When structurally amorphous Ta72Al18N10 (melt-quenched) is calculated with GGA-PBEsol (remark: a learned potential made the glass), the typical distance from N to the nearest N is 3.52 Å, the typical distance from N to the nearest Al is 3.35 Å, the typical distance from N to the nearest Ta is 2.09 Å, the typical distance from Al to the nearest Al is 2.68 Å, the typical distance from Al to the nearest Ta is 2.66 Å and the typical distance from Ta to the nearest Ta is 2.73 Å.

When structurally amorphous Ti30W45N25 (melt-quenched) is calculated with GGA-PBEsol (remark: its elements have begun to separate, so it may depend on the cell's size; a learned potential made the glass), the typical distance from N to the nearest N is 2.74 Å, the typical distance from N to the nearest Ti is 2.01 Å, the typical distance from N to the nearest W is 2.06 Å, the typical distance from Ti to the nearest Ti is 2.76 Å, the typical distance from Ti to the nearest W is 2.73 Å and the typical distance from W to the nearest W is 2.59 Å.